{"formula": "BiGaO3", "sg": "Pcca", "case": "(010) surface", "xc": "r2SCAN", "remark": "may be polar", "surface energy [J/m²]": 1.99}
{"formula": "Sc2Si", "sg": "Pnma, #62", "case": "(112) slab", "xc": "r2SCAN+rVV10", "surface energy [J/m²]": 1.75}
{"formula": "C-type gallium metaphosphate", "sg": "Cc, #9", "case": "(20-1) slab", "xc": "r2SCAN", "remark": "perhaps lowered by a distortion", "surface energy [J/m²]": 1.04}
{"formula": "NdCrB4", "sg": "Pbam, #55", "case": "(121) slab", "xc": "r2SCAN", "surface energy [J/m²]": 2.53}